Q: What does PBEsol give for a substitutional S impurity at the Se site (S(Se)) (3-fold site) in a sheet of SbSe2 (1/48 substitution)?
A: The electron affinity is 4.07 eV.

Q: What does MACE-MPA-0 (machine-learned potential) give for RhCr (Cmmm, orthorhombic)?
A: The volume is 13.1 Å³/atom.

Task: estimate the HSE06 result for the (010) surface of BaAg5Zn2 (Immm) (3.8 Å film) (remark: doubtful).
Answer: density of states within about 0.2 eV of the Fermi level 0.559 states/eV per atom

Q: What does r2SCAN give for a neutral Ta-site vacancy (V(Ta)) in TaTi2B6 (P-31m, trigonal) (54 atoms/cell)?
A: The density of states within about 0.4 eV of the Fermi level is 0.162 states/eV per atom.

Q: What does HSE06 give for a neutral Pt vacancy (site 3 of 4) in Pt9Sn2Bi (P4/mmm) (24-atom cell, from the pure elements) (remark: doubtful: it includes the strain energy of another functional's geometry)?
A: The defect formation energy is 1.00 eV.

Task: estimate the r2SCAN+D3(BJ)-ATM+SOC result for CsIBr (Cm).
Answer: energy of formation -1.51 eV/atom

Q: What does optB88-vdW give for the (100) surface of SrMn2C2 (I4/mmm) (3.5 Å film)?
A: The calculated band gap is 0.00 eV.

Q: What does r2SCAN give for ordered Ga0.375Al0.625As (Cm, monoclinic)?
A: The lattice constant a is 13.90 Å, the lattice constant b is 8.025 Å and the lattice constant c is 6.950 Å.

Task: estimate the vdW-DF-cx result for the (100) surface of ordered Cd0.5Zn0.5O (Pna2_1, orthorhombic) (8.8-Å-thick slab).
Answer: ionization energy 5.49 eV

Q: What does r2SCAN give for Li2RbCsSiO4 (P-1, triclinic)?
A: The energy of formation is -2.43 eV/atom.

Task: estimate the r2SCAN result for AlGa2InN2P2 (Pm, monoclinic).
Answer: mean distance from Ga to its nearest neighbour 1.993 Å and mean distance from In to its nearest neighbour 2.236 Å

Q: What does HSE06 give for the (110) surface of Ru3Nb5 (P4/mmm, tetragonal) (9.0-Å-thick slab)?
A: The density of states within about 0.2 eV of the Fermi level is 0.623 states/eV per atom.

Task: estimate the r2SCAN result for a (001) film of WAl (about 11 Å thick, with Si for the outermost Al) (remark: doubtful).
Answer: density of states within about 0.2 eV of the Fermi level 0.502 states/eV per atom

Q: What does v2-sregTM give for the (110) surface of HfZrAg2 (P4mm) (12.1 Å film)?
A: The calculated band gap is 0.00 eV.

Task: estimate the r2SCAN+rVV10 result for a substitutional Te impurity at the S site (Te(S)) (site 1 of 4) in 6R-tantalum(IV) sulfide (1/16 substitution) (remark: doubtful: the cells may differ in a second way, such as a distortion that only some of them made, so their differences needn't come from the stated change).
Answer: substitution energy 1.39 eV

Task: estimate the LDA result for a substitutional vanadium impurity at the Nb site in Cr3Si-type Nb3Si (1/24 substitution).
Answer: density of states within about 0.4 eV of the Fermi level 1.109 states/eV per atom

Q: What does r2SCAN+D3(BJ) give for a substitutional Sc impurity at the Hf site (Sc(Hf)) in SnTiHfS6 (R3, rhombohedral) (1/4 substitution)?
A: The lattice constant a is 6.225 Å, the lattice constant c is 17.18 Å, the mean distance from the doped site to its 6 nearest neighbours is 2.568 Å and the change in volume per atom is -1.584 %.

Task: estimate the r2SCAN result for Mg2Hg4Se5S (P1).
Answer: bulk modulus 51 GPa

Q: What does PBEsol give for a neutral La-site vacancy (V(La)) (13-fold site) in Zn4PtRhLa2 (Amm2, orthorhombic) (32 atoms per supercell, pure elements as reference) (remark: doubtful: it relaxed to a cell whose proportions differ from the given one's by over 8%)?
A: The defect formation energy is 3.08 eV.

Q: What does MGGAC give for a substitutional Sr impurity at the Ca site (Sr(Ca)) in a sheet of CaHI (calcium hydride iodide) (doped with 25% strontium)?
A: The ionization energy is 7.25 eV.

Task: estimate the PBEsol result for a substitutional Sr impurity at the La site (Sr(La)) (next to 6 La and 6 Sc) in ScLa2 (R32, rhombohedral) (1/16 substitution).
Answer: substitution energy 0.59 eV

Q: What does r2SCAN give for the (11-20) surface of Zn2Au2YSr (P-3m1, trigonal) (6.8-Å-thick slab)?
A: The surface energy is 1.11 J/m2.

Task: estimate the r2SCAN result for Al3AuLa3Si2 (P-62m, hexagonal).
Answer: volume 22.7 Å³/atom

Task: estimate the rev-vdW-DF2 result for PtCaSi (P2_13, cubic) (remark: doubtful: it includes the strain energy of another functional's geometry).
Answer: energy of formation -0.96 eV/atom